First-principles data

| formula | symmetry | case | theory | remark | result | experimental value |
|---|---|---|---|---|---|---|
| Gd4PtHg2Ga | Pmmm | - | SevenNet-l3i5 (machine-learned potential) | - | lowest optical phonon at the zone centre (negative if imaginary) 12.69 cm⁻¹ | - |
| Cr3FeCo4 | I4/mmm | biaxially strained by +1.5% in the (001) plane | DFT (PBEsol) | doubtful | density of states within about 0.4 eV of the Fermi level 1.093 states/eV per atom; largest spin moment on one atom 1.970 μB; energy relative to the unstrained cell 4.895 meV/atom; mean in-plane stress, positive in tension 5.263 GPa; spin polarisation near the Fermi level -1.64 % | - |
| Li2InNiF8 | Cmmm | pressurized to 9 GPa | r2SCAN meta-GGA | doubtful | electron effective mass 2.80 electron masses | - |
| AgCd2InS4 | Cm | - | HSE12 | - | onset of strong absorption (10 per μm) 3.897 eV; reflectance at 589 nm 18.09 %; refractive index at 589 nm 2.461; extinction coefficient at 589 nm 0.201; refractive index at 193 nm 2.595; extinction coefficient at 193 nm 1.216 | - |
| YFeB | P4/nmm | biaxially strained by +1% in the (001) plane | MS1 | doubtful: it relaxed to a cell whose proportions differ from the given one's by over 8% | magnetic moment 0.53 μB per atom | - |
| Cu2CoI4 | Fmm2 | +2.25% biaxial strain in the (001) plane | DFT (PBEsol) | - | volume 29.5 Å³ per atom | - |
| C7H3IN4 | P21 | pressurized to 1.5 GPa | HISS | - | calculated band gap 3.55 eV | - |
| monoclinic Ga2O3 | - | - | DFT (PBEsol) | - | static dielectric constant 11.8 | static permittivity = 10 (approximate) |
| Hf6PdGa2 | P-62m | - | MS2 | doubtful: it includes the strain energy of another functional's geometry | formation energy -0.42 eV per atom | - |
| InGa3P2Sb2 | Cmm2 | +3% [100] uniaxial strain | PET-OMat-S (machine-learned potential) | - | volume 27.1 Å³ per atom | - |
| BeMg3S4 | I-42m | - | PET-OMat-S (machine-learned potential) | - | volume 20.7 Å³ per atom | - |
| HfNb2MoAs4 | Pmm2 | - | DFT (PBEsol) | doubtful: the average over energy may be far from the value at the Fermi level itself, and can even change the other way | density of states within about 0.2 eV of the Fermi level 0.280 states/eV per atom | - |